First-principles data

When orthorhombic Sn3SiO8 in Immm ((001) in-plane biaxial strain of +2.25%) is calculated with PBE, the hole effective mass (harmonic mean over directions) is 1.397 mₑ, the strain-induced change in total energy is 15.93 meV atom⁻¹ and the mean in-plane stress (negative in compression) is 9.227 GPa.
We ran PBE on SiNb2N3 in P-3m1 (-1.2% biaxial strain in the (0001) plane) and found that its out-of-plane strain normal to (0001) is 0.611 %.
When orthorhombic Ti2ZrPb3O9 in Pmm2 ((010) in-plane biaxial strain of +2%) is calculated with r²SCAN, the lattice parameter along the a axis is 4.059 angstrom, the unit-cell edge length b is 11.67 angstrom, the c is 4.407 angstrom, the ρ_calc is 7.580 g cm⁻³, the average nearest-neighbor distance ⟨dNN⟩ is 2.022 angstrom and the distance from oxygen to the closest atom in its first coordination shell is 1.750 angstrom.
When Li2AuBi in F-43m (at 7.5 GPa) is calculated with PBE, the average DOS within approximately ±0.2 eV of the Fermi level is 0.107 states/eV per atom.